Computed values

Ru(CH3C(O)CHC(CH2)O)(acac) adsorbed on Ru(10-11), acac: acetylacetonate by rev-vdW-DF2 => adsorbate net charge from Bader charge analysis -1.45 e, adsorption-induced work function change at a coverage of one adsorbate per 1.59 nm² -0.99 eV, maximum harmonic vibrational wavenumber of the adsorbate 3049 1/cm
CH$_{3}$O adsorbed on Mo(110) already carrying 5.3 Br adatoms per square nanometre, 1.12 nm² surface supercell by rev-vdW-DF2 (remark: the layer rearranges into a higher form than its reference, and a lower one may exist) => adsorbate net charge from Bader charge analysis -0.60 e, adsorbate-induced work function change -0.32 eV, maximum harmonic vibrational wavenumber of the adsorbate 3021 1/cm
O$_{3}$ on alpha-cristobalite SiO$_{2}$(101) bearing 4.9 surface Si-CH$_{3}$ groups per nm², adsorbed without dissociation, 0.61/nm² by r2SCAN+rVV10 (remark: at best metastable, as a reacted form is lower in r2SCAN+rVV10) => Q$_{Bader}$(adsorbate), net -0.04 e, ΔE$_{vac}$ on adsorption -0.04 eV